DFT results

## α-cristobalite SiO2(101) with 4.9 single silanols per nm², O atom (in Cl3H2Hf2O3; bonded to H and 2 Hf) of the adsorbed product of the step Hf-O-H* + HfCl4 → Hf-O-HfCl3* + HCl (earlier: HfCl4 binds at O-H and loses Cl as HCl, then H2O replaces the grafted group's Cl with OH, releasing HCl (three times)), coverage 0.61 per nm²
HSE06 ΔSCF on r2SCAN+rVV10 geometries results
remark: its lab check passed, but had no case like this; the product may have lower forms
O 1s BE (vs. E_vac of the adsorbate-free surface, one-point calibration to experiment): 538.56 eV
O 1s chemical shift referenced to the substrate's own O 1s line: 0.61 eV

## hydroxylated α-Al2O3(0001), with 15.3 bridging OH per nm², surface O atom (bonded to H and Al, and to Si of the adsorbate; donating an H bond to O; 0.3 Å above the adsorbate-free surface's top heavy atom) beside intact adsorbed SiF4, coverage 0.73 per nm²
PBEsol ΔSCF on r2SCAN+rVV10 geometries results
remark: its lab check passed, but had no case like this; a bond of the surface opens
O 1s BE (vs. E_vac of the adsorbate-free surface, one-point calibration to experiment): 537.13 eV
O 1s chemical shift referenced to the substrate's own O 1s line: 2.79 eV

## clean m-HfO2(-111), surface O atom (bonded to 2 Hf, and to Si of the adsorbate; 0.1 Å above the adsorbate-free surface's top heavy atom) beside reacted SiH3(NiPr2) (split into C6H16NSi (on O) and H (on Hf)), at a coverage of 0.76/nm²
HSE06 ΔSCF on r2SCAN+rVV10 geometries results
remark: its lab check passed, but had no case like this; other products may be lower
O 1s BE (vs. E_vac of the adsorbate-free surface, one-point calibration to experiment): 536.50 eV
O 1s chemical shift referenced to the substrate's own O 1s line: 1.01 eV